Calculated properties

* Al3Ga3Sb2PAs3 (Cm, monoclinic), [100] axis strained by +3%, remaining dimensions unchanged: HSE06 calculated lowest direct bandgap 1.573 eV, orientationally averaged effective hole mass (harmonic average) 0.196 m_0, strain energy per atom 8.584 meV per atom, uniaxial stress (tension positive) 3.845 GPa
* AlCuSiTe4 (I-4, tetragonal), biaxially strained by -2% in the (001) plane: AK13 calculated lowest direct bandgap 1.939 eV